In on Hf's site near the interface of amorphous HfO2 on amorphous InGaZn4O7, 6.0 Å into the amorphous HfO2 from interface 2, at a site bonded to 6 O by r²SCAN (remark: one site in one model; a metastable level in HSE06; the same calculation in HSE06 missed its lab check) => (0/-1) charge transition level above the VBM of amorphous InGaZn4O7 0.47 eV
N_O point defect close to the interface of amorphous Al2O3 on amorphous InGaZn4O7, 2.3 Å into the amorphous Al2O3 from interface 1, at a site bonded to 4 Al by HSE (remark: one site in one model; a metastable level; this method missed its lab check) => (+1/0) charge transition level above the VBM of amorphous InGaZn4O7 1.72 eV, CTL (+1/0) depth below the a-InGaZn4O7 CBM 0.75 eV, (+1/0) charge transition level above the VBM of amorphous Al2O3 1.70 eV, CTL (+1/0) depth below the a-Al2O3 CBM 3.74 eV